Calculated properties

SevenNet-0 (machine-learned potential) run on tetragonal SrMg4Ge3 in P4/mmm finished: single-crystal elastic constant C44 = 18.85 GPa, ν_VRH = 0.324, vL (polycrystal) = 4.460 km/s, vt (polycrystal) = 2.277 km/s, Debye temperature derived from elastic moduli = 266.9 K
SevenNet-0 (machine-learned potential) run on AgZnPO4 in I-4 finished: single-crystal elastic constant C44 = 24.16 GPa, ν_VRH = 0.343, vL (polycrystal) = 4.105 km/s, vt (polycrystal) = 2.009 km/s, Debye temperature derived from elastic moduli = 276.6 K
MACE-MPA-0 (machine-learned potential) run on tetragonal ZrCrGe in I4/mmm (remark: not the ground state) finished: single-crystal elastic constant C44 = 68.01 GPa, ν_VRH = 0.265
PET-OMat-S (machine-learned potential) run on tetragonal Ti2FeCo9 in P4/mmm finished: single-crystal elastic constant C44 = 120.6 GPa, ν_VRH = 0.284, vL (polycrystal) = 5.570 km/s, vt (polycrystal) = 3.057 km/s, Debye temperature derived from elastic moduli = 451.3 K
MACE-MPA-0 (machine-learned potential) run on rhombohedral InGa3As3Sb in R3m finished: single-crystal elastic constant C44 = 19.17 GPa, ν_VRH = 0.310, empirically predicted hardness HV = 3.136 GPa, vL (polycrystal) = 3.808 km/s, vt (polycrystal) = 1.997 km/s, Debye temperature derived from elastic moduli = 222.4 K
MACE-MPA-0 (machine-learned potential) run on hexagonal MoRuAl in P-6m2 finished: single-crystal elastic constant C44 = 21.51 GPa, ν_VRH = 0.406, vL (polycrystal) = 6.237 km/s, vt (polycrystal) = 2.477 km/s, Debye temperature derived from elastic moduli = 341.0 K
MACE-MPA-0 (machine-learned potential) run on hexagonal Zr2Rh2GaAl in P-6m2 finished: single-crystal elastic constant C44 = 31.33 GPa, ν_VRH = 0.368, vL (polycrystal) = 5.027 km/s, vt (polycrystal) = 2.296 km/s, Debye temperature derived from elastic moduli = 299.2 K
PET-OMat-S (machine-learned potential) run on tetragonal Ru5CoAl4 in P4/mmm finished: single-crystal elastic constant C44 = 131.7 GPa, ν_VRH = 0.292, vL (polycrystal) = 6.195 km/s, vt (polycrystal) = 3.356 km/s, Debye temperature derived from elastic moduli = 470.2 K